Computed values

Q: What does r2SCAN+DMFT at 600 K, paramagnetic give for LiVMo2N4 in Pnnm, No. 58 (double counting: following, bands: r2scan, kelvin: 600)?
A: The paramagnet's gap by DMFT is 0.0 eV and the largest instantaneous local moment along one axis by DMFT is 2.13 μB.

Q: What does PBEsol+DMFT at 600 K, paramagnetic give for ZnCr2O2(PO4)2 in P21/c, No. 14 (double counting: following, kelvin: 600)?
A: The gap of the paramagnet by DMFT is 0.0 eV, the paramagnet's largest lasting local moment along one axis by DMFT is 2.01 μB and the largest instantaneous local moment along one axis by DMFT is 2.38 μB.

Q: What does DFT-r2SCAN give for Nb3Mn in Pm-3n?
A: The calculated band gap is 0.00 eV.

Q: What does DFT-r2SCAN give for Cu2PtSi in P4/nmm, No. 129?
A: The volume is 12.7 Å³ per atom.

Task: estimate the r2SCAN+rVV10 result for Sc3Se5 in C2/m.
Answer: formation energy -1.79 eV per atom

Q: What does DFT-r2SCAN give for HfNbMn3Al in P63mc?
A: The shear modulus is 92 GPa and the Young's modulus is 210 GPa.

Q: What does r2SCAN+rVV10 give for AgCuFeAlTe4 in Pmm2, No. 25?
A: The volume is 28.0 Å³ per atom.

Task: estimate the DFT-r2SCAN result for the (10-12) facet of xifengite (Fe5Si3).
Answer: surface energy 1.80 J/m²

Q: What does the RPA on formation and cohesion (on r2SCAN's orbitals) give for YNi2 in Fd-3m?
A: The formation energy by the RPA is -0.38 eV per atom and the cohesive energy by the RPA is 4.64 eV per atom.

Task: estimate the r2SCAN+rVV10 result for the (710) surface of SnSiSe3 in Ibam (remark: perhaps lowered by a distortion).
Answer: surface energy 0.14 J/m²

Task: estimate the DFT-r2SCAN result for Ta6Co7 in R-3m.
Answer: shear modulus 103 GPa and Young's modulus 265 GPa

Q: What does DFT-r2SCAN give for the (121) surface of MoMn2C in Pnma?
A: The surface energy is 2.23 J/m².

Task: estimate the r2SCAN+U result for LiCuO2 in Fd-3m, No. 227.
Answer: largest atomic moment 0.99 μB, magnetisation 0.68 T and lead of parallel spins over the best other order 23 meV per magnetic atom

Q: What does DFT-r2SCAN give for YNbF6 in Pm, No. 6?
A: The formation energy is -3.71 eV per atom.

Task: estimate the DFT-r2SCAN result for FeIr in I41/amd, No. 141.
Answer: formation energy -0.10 eV per atom

Q: What does DFT-HSE06 give for In13P11S3 in P3, No. 143?
A: The calculated band gap is 1.67 eV.

Q: What does r2SCAN+rVV10 give for Li2SrF4 in I-4?
A: The bulk modulus is 60 GPa.

Task: estimate the DFT-r2SCAN result for In3N in P63/mcm, No. 193.
Answer: volume 20.7 Å³ per atom

Task: estimate the DFT-PBEsol result for the (211) facet of TiW2Co in Fm-3m, No. 225.
Answer: work function 3.98 eV

Task: estimate the DFT-r2SCAN result for ScSiO3 in P-31m.
Answer: magnetic moment 0.00 μB per atom

Task: estimate the r2SCAN+U result for the (001) facet of Sr3Ca5Mn8O24 in Pmc21, No. 26.
Answer: surface energy 1.39 J/m²

Q: What does DFT-r2SCAN give for CuPdTe3 in P-3m1, No. 164?
A: The volume is 25.4 Å³ per atom.

Q: What does r2SCAN+rVV10 give for the (11-20) facet of Mn3SbAs in P3m1, No. 156?
A: The ionization energy is 4.64 eV.

Q: What does r2SCAN+rVV10 give for RuPd3P5 in P21/c, No. 14?
A: The formation energy is -0.50 eV per atom.

Task: estimate the r2SCAN+rVV10 result for GaHfSbO6 in P42nm.
Answer: formation energy -2.50 eV per atom

Q: What does HSE06+D3 give for VOSe in C2/m?
A: The magnetic moment is 0.35 μB per atom.

Q: What does DFT-r2SCAN give for CaZnUO5 in C2/c?
A: The density is 6.04 g/cm³, the energy above competing phases is 109 meV/atom and the cohesive energy is 5.81 eV/atom.

Q: What does DFT-r2SCAN give for Mg3RuO5 in C2/m?
A: The formation energy is -2.34 eV per atom.

Q: What does DFT-r2SCAN give for MnHf2TaN5 in C2/m, No. 12?
A: The largest atomic moment is 3.48 μB, the magnetisation is 0.00 T, the size of the spin polarisation at Fermi level is 0.00 % and the lead of parallel spins over the best other order is -86 meV per magnetic atom.

Q: What does DFT-r2SCAN give for Ag11Mg11Fe3AlO3F39 in R3?
A: The largest atomic moment is 3.67 μB, the magnetisation is 0.00 T and the lead of parallel spins over the best other order is -333 meV per magnetic atom.

Task: estimate the r2SCAN0 result for Li2Ca2NdYF12 in Pc, No. 7 (remark: 4f moments left out).
Answer: magnetic moment 0.00 μB per atom

Task: estimate the r2SCAN+U result for V3Si2O8 in Pc.
Answer: bulk modulus 186 GPa